First-principles data

Formula; Symmetry; Functional; Remark; Ratio of bulk to shear moduli (K/G); Longitudinal acoustic velocity [km s⁻¹]; Shear-wave speed cs [km s⁻¹]; Average speed of sound [km s⁻¹]; TD [K]; Minimum lattice thermal conductivity [W/m-K]
TiTa₄B₆; Cmmm, orthorhombic; r²SCAN; metallic, and in good metals electrons carry most of the heat; 1.24; 7.10; 4.42; 4.87; 663; 1.8
YbNi₂P₂; I4/mmm, tetragonal; r²SCAN; metallic, and in good metals electrons carry most of the heat; 1.71; 5.46; 3.13; 3.48; 433; 1.1
BiGeTe3; P-31m; r2SCAN+rVV10; -; 1.84; 2.52; 1.41; 1.57; 145; 0.28
Nb₄AlC₂; Cmcm, orthorhombic; r²SCAN; metallic, and in good metals electrons carry most of the heat; 1.88; 7.17; 4.00; 4.45; 549; 1.4
BaAg2Al2; I4/mmm; r²SCAN; metallic, and in good metals electrons carry most of the heat; 2.46; 3.66; 1.88; 2.11; 217; 0.50
C₁₄H₁₄CdN₂O₅S₂; C2/c, monoclinic; r2SCAN+rVV10; -; 2.67; 3.84; 1.92; 2.15; 294; 0.90
FeAu₂CrS₄; P3̄m1, trigonal; r²SCAN; -; 2.56; 4.42; 2.24; 2.51; 285; 0.72
Sr3Zn2In4; C2/m; r²SCAN; metallic, and in good metals electrons carry most of the heat; 1.45; 3.69; 2.21; 2.45; 238; 0.48